Simulation summary

With HSE, we obtain for Hg2Mg3ZnSSe5 (space group Cm) a mixing energy relative to Hg2Zn4SSe5 and Hg2Mg4SSe5 in the Cm structure of 2.531 meV atom⁻¹.